Computed values

1. scission of surface-bound RuH2(PF3)2 into surface-bound RuH2(PF3) and PF3 on the Al/Ru termination of RuAl(110): rev-vdW-DF2 d_TS(Ru-F), breaking bond 2.99 Å, magnitude of the imaginary vibrational wavenumber at the saddle point, slab kept rigid 13 cm^-1, total net Bader charge of the adsorbed species in the TS geometry -0.82 e, zero-point energy correction to the forward activation energy -0.02 eV
2. formation of [CrO3(H3PO4)] and H2O from [CrO2(OH)2] and H3PO4 in aqueous solution, ligand, in any protonation state: phosphate: LC-ωPBE-D3(BJ)/SMD//B3LYP-D4 with no outer waters (remark: not checked against measurements, and ωB97M-V/SMD's mean absolute error on binding constants is 9.3 log units) base-10 logarithm of the equilibrium constant at 25 °C -0.7
3. bare (110) face of InP, surface In atom (bonded to 3 P, and to N of the adsorbate; 0.4 Å below the adsorbate-free surface's top heavy atom) beside intact adsorbed pyridine, adsorbed at an areal density of 0.68/nm²: r2SCAN ΔSCF on r2SCAN+rVV10 geometries (remark: its lab check passed, but had no case like this) In 3d5/2 relative binding energy (substrate line set to zero) 0.01 eV, initial-state part of BE(In 3d5/2) − BE(substrate In 3d5/2) -0.21 eV, final-state component of the In 3d5/2 CLS (referenced to the substrate line) 0.22 eV
4. amorphous oxide of Ga and Zn in the atomic ratio 1:1, O atom (bonded to 2 Ga and 1 Zn; 3.52 Å from the defect) at an O vacancy holding one H (charge +1; as H on metal; the missing O was bonded to 2 Ga and 1 Zn; nearest metals Ga at 1.6 Å, Ga at 2.0 Å, Zn at 2.5 Å, Zn at 3.1 Å and Zn at 3.3 Å): HSE06 on r2SCAN geometries (remark: such values missed their lab check; a learned potential made the glass) electric quadrupole coupling constant C_Q of the O-17 nucleus 5.04 MHz
5. Si (No. 227), Si-site Ru impurity at the 90-degree Shockley partial dislocation, Burgers vector 1/6⟨112⟩, line along ⟨110⟩, glide plane (111), core structure: glide set, with the double-period reconstruction, one defect per 15.4 Å of line: dielectric-dependent r2SCAN hybrid on r2SCAN geometries (remark: the same calculation in r2SCAN missed its lab check) dislocation binding energy with the Fermi level at the middle of the band gap, positive if attractive, defect charge 0 in the bulk and -1 at the dislocation core 0.30 eV
6. 4H-SiC (P63mc) with Mn on 2.78% of the Si sites (1.3×10²¹ cm⁻³), periodic array of neutral dopants, site beside 4 C (quasi-cubic), at the undoped r2SCAN lattice, site symmetry 3m, no spin-orbit coupling: TASK on r2SCAN geometries (remark: not checked against measurements; another form is close in energy, and other methods may prefer it) ΔE_V on doping (host-core aligned) -0.110 eV, remaining spectral weight at the top of the valence band 82 %, percentage contribution of manganese to the valence band maximum (VBM) 1.7 %, energy of the minority-spin valence band edge relative to the majority-spin edge 0.041 eV, ΔE_CBM (doped minus undoped, host cores aligned) 0.028 eV, spectral weight retained by the conduction band edge 86 %
7. (110) face of alpha-PdCl2, reaction Pd* + 2 Cl* + 2 N2H4(g) → Pd vacancy + PdCl2(N2H4)2(g) at a top Pd atom (originally bonded to 4 Cl), cell area 1.55 nm²: r2SCAN+rVV10 (remark: not checked against measurements) overall reaction energy per removed atom 1.07 eV
8. TaN(001)/monoclinic HfO2(001)/TaN(001), O atom (bonded to 2 Hf at 1.89 to 2.12 Å and 1 Ta at 2.22 Å; 3.1 Å from the defect's centre; 2.0 Å into the monoclinic HfO2(001) from the electrode's outer plane) at Cl on O's site (2.2 Å into the monoclinic HfO2(001) from the electrode's outer plane) in a stack: r2SCAN ΔSCF (remark: atoms' shifts narrowly missed their lab check; one small model of the interface; the stack has a lower, rebuilt form; the oxide's binding energies are probably too high) O 1s BE (vs. E_F, calibrated to one measured line) 531.72 eV
9. V_Ga + 3H complex near the amorphous Al2O3/amorphous InGaZnO4 interface, at a depth of 2.2 Å in amorphous InGaZnO4 from interface 1: TASK (remark: one site in one model; one charge is only metastable; the glass itself may hold the carrier; the passivant doesn't stay bonded at the defect; the defect moves or rebonds away from this site; includes a wider rearrangement of the stack; its depth differs with its charge; the same calculation in HSE06 missed its lab check) thermodynamic charge-state transition energy (+1/0) measured from the valence band top of amorphous InGaZnO4 -0.44 eV
10. reaction Rh(CH2CHCHCH2)(Cp)* → Rh(cyclo[CCHCHCHCH])(CH2CHCHCH2)* + H* on Rh(211) precovered with 7.9 O per nm², A = 1.78 nm²: rev-vdW-DF2 (remark: this method missed its lab check on clean surfaces' barriers; the surface itself rearranges; the layer rearranges into a higher form than its reference, and a lower one may exist) activation energy from the adsorbed reactant 0.99 eV, transition-state level on the energy profile, with the gas-phase reactant as zero -0.95 eV, coverage-induced shift of the transition-state energy from its clean-surface value, both relative to the gas phase 2.39 eV
11. wurtzite AlN, N monovacancy neighboring B incorporated on the Al sublattice, N↑ − N↓ equivalent to 0 μB at q = +3 and 1 μB at q = +2: r2SCAN (remark: such barriers missed their lab check, and real ones can be far lower) nonradiative electron capture barrier in the Marcus approximation, charge state +3 before capture 1.73 eV, classical hole capture barrier at charge +2 from the configuration coordinate diagram 0.07 eV, Marcus barrier for hole capture in charge state +2 0.06 eV
12. ordered Hf0.5Zr0.5O2 (No. 4), Li in an interstitial position, ordered alloy: r2SCAN with HSE06 band edges + a polaron self-interaction correction (remark: the carriers may be the host's own; a lower state may be missing; such peaks were too low in GaN) PL peak position for radiative hole capture by the 0 charge state 3.95 eV
13. beta-N4Si3, Mg incorporated on the Si sublattice neighboring Hf incorporated on the Si sublattice, charge -1, spin 1/2, about Cs symmetry, nucleus: Si with 4 N at 1.64 to 1.77 Å, 3.43 Å from the atom with the most spin, mean of 2 alike: r2SCAN on HSE06 geometries (remark: the isotropic part lacks core polarization) ²⁹Si isotropic hyperfine coupling constant 4.41 MHz, anisotropic part b of the silicon-29 hyperfine interaction (where A∥ = a + 2b) -0.49 MHz
14. MgO (No. 225), Na incorporated on the Mg sublattice neighboring N incorporated on the O sublattice, charge -1, spin 1/2, about C4v symmetry, nucleus: O with 6 Mg at 2.09 to 2.14 Å, 2.94 Å from the atom with the most spin, mean of 4 alike: PBEsol on HSE06 geometries isotropic hyperfine interaction with the oxygen-17 nucleus -3.40 MHz, ¹⁷O anisotropic hfi parameter (A∥ − a)/2 -4.14 MHz, ¹⁷O C_Q -0.11 MHz, integrated spin magnetization in the atom's Voronoi volume 0.024 electrons
15. corundum (Al2O3), Cu in an interstitial position neighboring Ca incorporated on the Al sublattice, lowest-energy structure taken separately for each charge: HSE06 (remark: not checked against measurements) V_rel (q = +2, E_F = VBM) 25.1 Å^3, relaxation volume in charge state +2 with the Fermi level at the conduction band minimum 41.6 Å^3
16. monoclinic HfO2 (No. 14), O monovacancy neighboring Ba incorporated on the Hf sublattice, 3-fold Hf-coordinated O site, mean distance 2.08 Å, total magnetic moment 1 μB for q = -1 and 0 μB for q = -2: HSE06 + one-dimensional multiphonon theory (remark: depends on where the coupling is taken; such values missed their lab check badly, and real capture can be far faster) direct nonradiative multiphonon electron capture cross section at T = 300 K, initial charge state -1 1.4e-19 cm², direct nonradiative multiphonon electron capture cross section at T = 150 K, initial charge state -1 3.1e-20 cm², direct nonradiative multiphonon electron capture cross section at T = 450 K, initial charge state -1 2.8e-19 cm², electron capture coefficient C_n at 300 K by direct multiphonon capture, initial charge state -1 1.3e-12 cm³/s, local Arrhenius activation energy of the electron-capture cross-section σ_n at about 300 K, trap charge -1 before capture 0.05 eV
17. gaseous Rh(CO)(PF3), name: carbonyl(trifluorophosphine)rhodium: binary-encounter-Bethe (BEB) theory on G0W0 levels//ωB97X-D3(BJ) (remark: not checked against measurements) total electron-impact ionization cross section at the peak 15.9 Å², peak position of the electron-impact ionization cross section 92 eV
18. inverse spinel O4SnZn2 (No. 91), Mo in an interstitial position: HSE06 (remark: a lower state may be missing; the guest may have taken a host atom's site; less sure for a partly filled d or f shell; a charge may not be stable; the host's gap may be too narrow; this method missed its lab check) ε(5+/4+) − E_v 0.97 eV, E_c − ε(5+/4+) 2.34 eV
19. polar o-phase (Pca21) Hf0.5Zr0.5O2 (100) film with 6 layers of metal ions and vacuum on both sides, polar axis c, alternating Hf and Zr cation planes, 1×2 surface supercell, unpassivated, 1 Mg_Hf + 1 V_O per 51 Å² cell, dopants in the middle layers: LDA on r2SCAN+rVV10 geometries (remark: not checked against measurements; the doped film is only metastable; includes a rearrangement of a face) Mg incorporation energy from rock salt MgO with monoclinic HfO2 formed 1.429 eV per Mg
20. aqueous conversion of [Cu(HO2)(H2O2)(O2)(H2O)] (square planar, triplet, ligand bound by 2 O and 1 OH, protonated at O ×2 and coordinated O) to [Cu(HO2)(H2O2)(O2)(H2O)] (square pyramidal, singlet, ligand bound by 3 O and 1 OH, protonated at O ×2 and coordinated O), ligand, in any protonation state: peroxide: ωB97M-V/SMD//B3LYP-D4 with no outer waters (remark: not checked against measurements; a ligand is largely a radical, so the oxidation state is only formal) standard Gibbs energy difference (products − reactants) at 25 °C 41.2 kJ mol⁻¹
21. amorphous oxide of Ga and Zn in the atomic ratio 5:1, O atom (bonded to 3 Ga; 3.73 Å from the defect) at interstitial H (charge +1; as a hydroxyl; nearest metals Ga at 2.4 Å, Zn at 2.5 Å, Zn at 2.5 Å, Ga at 2.6 Å and Ga at 2.8 Å): LAK on r2SCAN geometries (remark: such values missed their lab check; a learned potential made the glass) electric quadrupole coupling constant C_Q of the O-17 nucleus 4.87 MHz
22. NH2O⁻-induced splitting of the Si–N bond of the water-solvated silicon nitride cluster Si(NHSiH3)3-NH2, 3 additional explicit H₂O, etchant at 1 mol L⁻¹, associative reaction path: LC-ωPBE-D3(BJ)/SMD//B3LYP-D4 (remark: this method missed its lab check) Gibbs free energy of association of the separated reactants into the reactant complex at 25 °C 10.5 kJ mol⁻¹, ΔG_TS1 referenced to the separate reactants (Si–O bond making and H transfer, T = 25 °C) 61.4 kJ mol⁻¹, ΔG of the first intermediate (adduct) vs. separated reactants at 25 °C 33.5 kJ mol⁻¹, Gibbs free energy of the second transition state (H transfer) relative to the separated reactants at 25 °C 41.2 kJ mol⁻¹, G_rel of intermediate 2 (adduct, 25 °C, reference: reactants at infinite separation) 9.3 kJ mol⁻¹
23. NbN (Fm-3m), in shear on (111) along [1-10], other stresses relaxed: r2SCAN (remark: in r2SCAN the structure is unstable, or nearly so, even before it's strained) interatomic distance of the most elongated Nb-N neighbor pair at 0% applied shear strain 2.206 Å, interatomic distance of the most elongated Nb-N neighbor pair at 1.4% applied shear strain 2.212 Å, interatomic distance of the most elongated Nb-N neighbor pair at 3.5% applied shear strain 2.222 Å, interatomic distance of the most elongated Nb-N neighbor pair at 7% applied shear strain 2.243 Å, interatomic distance of the most elongated Nb-N neighbor pair at 8.8% applied shear strain 2.254 Å, interatomic distance of the most elongated Nb-N neighbor pair at 9.6% applied shear strain 2.259 Å
24. an extra O atom in amorphous Ni50Ta50, mean over cells, without zero-point energy: r2SCAN (remark: not checked against measurements; the glass itself settled at a site, which makes this unsure; a most stable site has a host atom moved to another place, and a lower one may have been missed; for H in metallic glasses such barriers are mostly above the measured ones; a learned potential made the glass) activation energy of the diffusion coefficient 2.11 eV